r²SCAN+rVV10 run on non-crystalline GeO₂, one He atom, static geometry at the minimum-energy site of one simulation cell, centre 3.21 Å from the closest atom of the guest-free glass, closest contact He···O = 3.21 Å (remark: a learned potential made the glass) finished: harmonic wavenumber of the guest with the glass held still (highest mode) = 80 cm-1
r²SCAN+rVV10 run on silicon-rich amorphous SiN:H network in which H makes up 13% of the atoms (Si₅₂N₅₆H₁₆ cell), one Ar atom, static geometry at the minimum-energy site of one simulation cell, centre 2.39 Å from the closest atom of the guest-free glass, closest contact Ar···H = 2.58 Å (remark: the glass is a bond-switching model) finished: harmonic wavenumber of the guest with the glass held still (highest mode) = 140 cm-1, harmonic wavenumber of the guest with the glass held still (2nd highest mode) = 50 cm-1, harmonic wavenumber of the guest with the glass held still (3rd highest mode) = 40 cm-1
r²SCAN+rVV10 run on non-crystalline CaMgSi₂O₆, one H2 molecule, static geometry at the minimum-energy site of one simulation cell, centre 2.13 Å from the closest atom of the guest-free glass, closest contact H···O = 2.17 Å (remark: a learned potential made the glass; bonds of the glass change) finished: harmonic wavenumber of the guest with the glass held still (highest mode) = 4200 cm-1, harmonic wavenumber of the guest with the glass held still (2nd highest mode) = 760 cm-1, harmonic wavenumber of the guest with the glass held still (3rd highest mode) = 630 cm-1, harmonic wavenumber of the guest with the glass held still (4th highest mode) = 590 cm-1, harmonic wavenumber of the guest with the glass held still (5th highest mode) = 390 cm-1, harmonic wavenumber of the guest with the glass held still (6th highest mode) = 280 cm-1
r²SCAN+rVV10 run on non-crystalline TiSi₂O₆, one Ne atom, at one cell's bottleneck, in a ring of 3 Ti, 4 Si and 7 O atoms, centred 2.22 Å from the nearest atom of the undisturbed glass, closest contact Ne to O 2.40 Å, at the transition state (remark: a learned potential made the glass) finished: harmonic wavenumber of the guest with the glass held still (highest mode) = 280 cm-1, harmonic wavenumber of the guest with the glass held still (2nd highest mode) = 210 cm-1